Formula  System  Theory  Iodine–hydrogen distance for the bond that the reaction cleaves [angstrom]  MBO(I–H) for the bond broken during the reaction  r(Ru–I) for the bond made in the reaction [angstrom]  MBO of the Ru–I bond that forms in the reaction  r(Ru–H) for the bond made in the reaction [angstrom]  MBO of the Ru–H bond that forms in the reaction
intermediate of the gas-phase oxidative addition Ru(acac)2(CO) + HI → RuH(acac)2I(CO)  singlet, with both the old and the new bonds; acac: acetylacetonate  ωB97X-D3(BJ)  1.80  0.51  2.73  0.68  1.69  0.44